1. monoclinic lanthanum scandium oxide La4Sc2O9 [Cm]: HSE12s (remark: doubtful: the cell and its end members may not have kept one structure) ΔE_mix vs. C2/m Sc2O3 and C2/m La2O3 58.95 meV/atom